Calculated properties

[HSE06] half-Heusler ScNiBi, (100) surface, terminated by a half-occupied layer of Ni, with ScBi beneath, from the bulk band edges: ionization potential = 3.65 eV